Calculated properties

compound  case  functional  remark  result
amorphous GeSe  one N2 molecule, at one cell's bottleneck, in a ring of 10 Ge and 6 Se atoms, centred 2.32 Å from the nearest atom of the undisturbed glass, closest contact N to Se 2.79 Å  rev-vdW-DF2 on r2SCAN+rVV10 geometries  not checked against measurements; a learned potential made the glass  Ea for permeation (highest transition state on the easiest route through the glass vs. the free gas) 0.90 eV; percolation barrier for diffusion through the glass, measured from the deepest site 1.13 eV
GeSe2 in non-crystalline form  one H2 molecule, at one cell's bottleneck, in a ring of 11 Ge and 11 Se atoms, centred 2.54 Å from the nearest atom of the undisturbed glass, closest contact H to Se 2.60 Å  r2SCAN+rVV10  not checked against measurements; a learned potential made the glass  Ea for permeation (highest transition state on the easiest route through the glass vs. the free gas) 0.23 eV; percolation barrier for diffusion through the glass, measured from the deepest site 0.33 eV; ZPE correction to the activation energy of permeation 0.09 eV